ωB97X-D3(BJ) gives the gas-phase ligand exchange Ti(N(CH3)2)2Cl2 + SiH3N(CH3)2 → Ti(N(CH3)2)3Cl + SiH3Cl a Ti–Cl bond distance (reacting bond, first reactant) of 2.23 Å, a Mayer bond order of the reacting Ti-Cl bond in the first reactant of 1.03, a Hirshfeld atomic charge on titanium in reactant 1 of 0.45 e, a separation between the Si and N atoms of the second reactant's reacting bond of 1.72 Å, a Mayer bond order of the reacting Si-N bond in the second reactant of 1.11 and a Hirshfeld (stockholder) charge of silicon in the second reactant of 0.34 e.
ωB97X-D3(BJ) predicts that the transition state of the gas-phase protolysis TiHCpCl2 + H2 → TiH2CpCl + HCl (singlet path) has a Ti···Cl separation in the bond undergoing cleavage of 3.49 Å, a Mayer bond order of the breaking Ti–Cl bond of 0.11, a length of the breaking H–H bond of 1.63 Å, a Mayer bond index of the cleaving H–H bond of 0.08, a Ti···H separation in the nascent bond of 1.72 Å and a Mayer bond order between the bond-forming Ti and H atoms of 0.85.
ωB97X-D3(BJ) gives the TiCl4···GeH3 pre-reaction complex for gas-phase abstraction leading to TiCl3 + GeH3Cl (spin multiplicity 2) a r_Ti–Cl (bond cleaved in the reaction) of 2.16 Å, a Mayer bond order of the reaction's scissile Ti–Cl bond of 1.18, a Ge-Cl bond distance (bond that forms during the reaction) of 3.64 Å and a MBO of the Ge–Cl bond that forms in the reaction of 0.00.
ωB97X-D3(BJ) predicts that the reactant complex of the gas-phase ligand exchange Ti(N(CH3)2)2Cl2 + Al(CH3)3 → Ti(N(CH3)2)2(CH3)Cl + Al(CH3)2Cl (singlet spin state) has a r_Ti–Cl (bond cleaved in the reaction) of 2.24 Å, a Mayer bond order of the reaction's scissile Ti–Cl bond of 1.15, a r_Al–C (bond cleaved in the reaction) of 2.06 Å, a Mayer bond order of the reaction's scissile Al–C bond of 0.71, a Ti-C bond distance (bond that forms during the reaction) of 2.46 Å and a MBO of the Ti–C bond that forms in the reaction of 0.52.